Simulation summary

HSE06 on r2SCAN+rVV10 geometries gives (Li, Ta) co-doped layered hexagonal GaN with 4.17% Li and 4.17% Ta on the cation sites, layers held flat (zero stress, one Ga$_{44}$Li$_{2}$Ta$_{2}$N$_{48}$ special quasirandom structure (SQS)) (remark: not checked against measurements) a VBO vs. wurtzite phase, anion-site alignment of 0.46 eV and a lowest unoccupied level relative to that of the wurtzite phase, aligned at the anions of 0.00 eV. GGA-PBEsol gives an isolated Pt adatom at the B-type step (triangular microfacet) on Ru(0001) (remark: the same calculation in r2SCAN+rVV10 missed its lab check on barriers) a terrace hopping barrier, upper terrace of 0.334 eV, a diffusion barrier for hopping along the lower step edge of 0.730 eV, a barrier for adatom descent by rolling over the step edge, from the upper-edge site of 0.446 eV, an additional step-edge barrier for hopping down, taken as descent saddle energy minus terrace saddle energy of 0.151 eV, a step-descent barrier by exchange, from the upper step edge of 0.907 eV and a ΔE$_{ES}$ for the exchange mechanism, E$_{TS}$(descent) − E$_{TS}$(terrace) of 0.612 eV. harmonic transition-state theory on RPBE//rev-vdW-DF2 gives the reaction SiH4* + Cl* → SiH3* + HCl* on Si-terminated tetragonal WSi2(112) precovered with 8.0 Cl per nm² (1.24 nm² cell) (remark: the surface itself rearranges; the layer rearranges into a lower form than its reference; the layer has a lower arrangement that the search missed; the barrier may be too high, as the path starts above the reactants' lowest state; the layer rearranges into a higher form than its reference, and a lower one may exist; may include a further rebuilding of the surface) a 200 °C forward rate constant per site at unit coverages, log10(k/s⁻¹) of -17.3, a 300 °C forward rate constant per site at unit coverages, log10(k/s⁻¹) of -12.3 and a 400 °C forward rate constant per site at unit coverages, log10(k/s⁻¹) of -8.8. PBEsol on HSE06 geometries predicts that a defect pair of La substituting for Hf and W substituting for Hf in ordered Hf$_{0.5}$Zr$_{0.5}$O$_{2}$ (No. 7) (polar orthorhombic phase, Hf and Zr in alternate (001) planes, charge -2, spin 3/2, about C1 symmetry, nucleus: O with 1 Hf at 2.01 Å and 2 Zr at 2.02 to 2.15 Å, 2.91 Å from the atom with the most spin) has an isotropic part of the ¹⁷O hyperfine tensor of -6.59 MHz, a ¹⁷O dipolar hyperfine coupling T (A∥ = a$_{iso}$ + 2T) of -0.72 MHz, an e²qQ/h for ¹⁷O of -0.98 MHz and a net spin within the atom's Voronoi cell of 0.029 electrons. GGA-PBEsol predicts that the band of the symmetric Mo-O stretch of O bonded to In and Mo (one mode per cell) at the reacting site after the step MoO2Cl2 → MoO2Cl* + Cl* on bare InP(110) (1.5 nm² cell) (remark: not checked against measurements; the product may have lower forms) has an IR intensity per cell from the dynamic dipole normal to the surface of 0.2 km/mol. HSE06 on r2SCAN geometries gives an O atom (bonded to 3 In and 1 Zn; to 2 In and 1 Zn without the defect; 3.17 Å from the defect) at an O vacancy holding one H (charge -1; as H on metal; the missing O was bonded to 1 In, 2 Ga and 1 Zn; nearest metals Ga at 1.6 Å, Ga at 1.8 Å, Zn at 2.5 Å, In at 2.8 Å and Ga at 3.3 Å) in non-crystalline In–Ga–Zn oxide with [In]:[Ga]:[Zn] = 2:3:1 (remark: such values missed their lab check; a learned potential made the glass; metals trap two of the electrons, and in HSE06 such forms are almost never as stable as charge +1) a C_Q (e²qQ/h) of ¹⁷O of 2.91 MHz. ωB97M-V/SMD//B3LYP-D4 with no outer waters gives the aqueous conversion of [HgBr(H2O)4]⁺ (distorted square pyramidal, singlet) to [HgBr(H2O)3]⁺ (tetrahedral, singlet) (water in the balanced reaction taken as liquid) (remark: not checked against measurements) a standard Gibbs free energy change at 25 °C of 1.7 kJ/mol. HSE06 on r2SCAN+rVV10 geometries gives antipolar orthorhombic (Pbca) Hf$_{0.5}$Zr$_{0.5}$O$_{2}$ doped with 3.12 cat.% Be, charge-compensated by oxygen vacancies on 1.56% of the O sites (epitaxially strained to the (111) plane of the polar phase at -2% biaxial strain, in its own lowest-energy orientation, single Zr$_{16}$Hf$_{15}$BeO$_{63}$ SQS) (remark: not checked against measurements) a total energy difference with respect to the Pca2_1 ferroelectric film of -12.7 meV per formula unit. LAK + Landauer transport predicts that B at the Σ5 (001) twist grain boundary in bcc W (interstitial, 1.99 solute atoms per nm²) (remark: the same calculation in r2SCAN missed its lab check on pure metals' clean boundaries; may not be converged) has a segregation-induced change in GB specific resistance of -0.11 fΩ m², an area-specific resistance of 2.18 fΩ m², a ⟨R⟩, average electron reflection probability of 63.0 % and an area-normalised Landauer conductance, G/A of 0.2888 ×10¹⁵ S/m². r²SCAN predicts that interstitial Si in Zn4SeS3 (P-43m) (an ordered alloy) (remark: the spin is unsure; a lower state may be missing) has a local magnetic moment on the Si atom in charge state -1, within its PAW sphere of 0.19 Bohr magnetons. r²SCAN predicts that Be-doped tetragonal (P42/nmc) ZrO$_{2}$ with Be on 3.12% of cation sites and compensating vacancies on 1.56% of O sites (epitaxially strained to the (111) plane of the polar phase at +2% biaxial strain, in its own lowest-energy orientation, single Zr$_{31}$BeO$_{63}$ SQS) (remark: the same calculation in r2SCAN+rVV10 missed its lab check; the tetragonal cell is distorted, and is tetragonal only on average) has a total energy difference with respect to the Pca2_1 ferroelectric film of -10.7 meV per formula unit. r2SCAN on r2SCAN+rVV10 geometries gives intact adsorbed GaEt3 on ZrO$_{2}$($\bar{1}$11) (monoclinic, clean surface) (coverage 0.75 × 10¹⁴ cm⁻²) a ΔE$_{vac}$ relative to the adsorbate-free surface of 0.03 eV.